DFT results

1. rhombohedral WPd$_{4}$ intermetallic [R-3m], (10-11) face, d$_{slab}$ = 7.1 Å: hybrid DFT (HSE06) near-Fermi-level density of states (DOS, window half-width ≈ 0.2 eV) 0.859 states/eV per atom
2. tetragonal scandium nickel aluminum nitride (ScNiAlN) [P4/nmm], (101) face, d$_{slab}$ = 9.4 Å: hybrid DFT (HSE06) WF 3.73 eV
3. tetragonal MgPt$_{2}$Al intermetallic [P4/mmm]: DFT (PBEsol) near-Fermi-level density of states (DOS, window half-width ≈ 0.4 eV) 0.284 states/eV per atom
4. orthorhombic Ta$_{2}$Ni$_{2}$GeSi [Pmc2$_{1}$], Ga incorporated on the Si sublattice (Ga$_\text{Si}$), site fraction 1/4: hybrid DFT (HSE06) (remark: doubtful: it includes the strain energy of another functional's geometry) substitution energy E$_{sub}$ 1.20 eV
5. TaVN [P3m1], Bi substituting for Ta, 1 in 9: vdW-DF-cx near-Fermi-level density of states (DOS, window half-width ≈ 0.4 eV) 0.639 states/eV per atom
6. delta′-Ti$_{2}$N [I4$_{1}$/amd]: MS-B86bl near-Fermi-level density of states (DOS, window half-width ≈ 0.4 eV) 0.453 states/eV per atom
7. hexagonal tantalum selenide (TaSe$_{2}$) [P-6m2], C incorporated on the Se sublattice (C$_\text{Se}$) (site 1 of 4), site fraction 1/32: rev-vdW-DF2 (remark: doubtful: the cells may differ in a second way, such as a distortion that only some of them made, so their differences needn't come from the stated change) near-Fermi-level density of states (DOS, window half-width ≈ 0.4 eV) 0.567 states/eV per atom
8. wurtzite-stannite Cu$_{2}$CdSiSe$_{4}$, Te incorporated on the Cu sublattice (Te$_\text{Cu}$), site fraction 1/8: DFT-LDA cell spin magnetic moment 1 μ_B, maximum site-projected spin moment 0.440 μ_B